Computed values

We ran DFT-PBE on Ga3Al2Sb5 (C2) and found that its formation energy per atom is -0.2 eV/atom. We ran PET-OMat-S (machine-learned potential) on MgSiSb2 (Pna21) and found that its formation energy per atom is 0.0 eV/atom.